Crystal	Symmetry	Functional	Density ρ [g/cm^3]	Energy above the lowest-energy combination of other phases [meV atom⁻¹]	Cohesive energy (E_coh) [eV atom⁻¹]	N(EF) [per eV per atom]
GaCu₃S₄	#215	r²SCAN	4.50	1	3.80	0.73